Simulation summary

With DFT-r2SCAN, we obtain for the (100) surface of Ti8C2N5 (P41212) a work function Φ of 3.1 eV.
With r2SCAN+rVV10, we obtain for PbGeTeO6 (P312) a bulk modulus B of 120 GPa.
Calculations on Na4Mo3Te5 (P21/c) with DFT-r2SCAN yield a volume of 27 Å³ per atom.
With r2SCAN+rVV10, we obtain for RbReO4 (Pnma) a volume of 17 Å³ per atom.
Calculations on the (01-2) facet of Ni(NO3)2 (P-1) with DFT-PBEsol yield an E_surf of 0.1 J m-2.
Calculations on Ca14Ti13H2O39 (Pm) with r2SCAN+U yield a volume of 12 Å³ per atom.
Calculations on ordered Mg0.5Zn0.5Se (Pmn21) with an optimally tuned hybrid (PBE-based) yield a tuned fraction of short-range exact exchange of 41.6 % and a quadratic spread of the Wannier function used to tune the functional of 2.24 Å².
Calculations on ordered Hf2.5Zr1.5N (Ibam) with DFT-r2SCAN (remark: the magnetic order is undecided) yield a net spin moment of 0.0 μ_B/atom.
With the study of doping limits (r2SCAN, against HSE06's band edges), we obtain for CsLu9In8Se18 (C2/m) a p-type Fermi level limit above Ev of -0.31 eV and an n-type pinning energy below the CBM of 1.44 eV.
Calculations on the (10-12) facet of InRh12Sb10Se13 (P3) with r2SCAN+rVV10 yield an E_surf of 1.4 J m-2.
Calculations on rutile-type ZrO2 with DFT-r2SCAN yield a surface energy weighted by Wulff facet area fractions of 1.31 J m-2, a largest {hkl} Wulff area fraction of 43 %, a flatness of the minimum-surface-energy crystal shape of 1, a Wulff shape elongation of 1.3, an equilibrium crystal shape (ECS) sphericity Ψ of 0.92 and a formation energy at a particle size of 5 nm of -3.543 eV/atom. In the lab, ZrO2 (amorphous) shows a mean surface energy of 0.7 J/m² (surface enthalpy, derived from experimental data).
Calculations on Li7Pt2Ag9Sn6 (P3m1) with DFT-r2SCAN yield a modulus of rigidity of 33 GPa and an elastic modulus (E) of 85 GPa.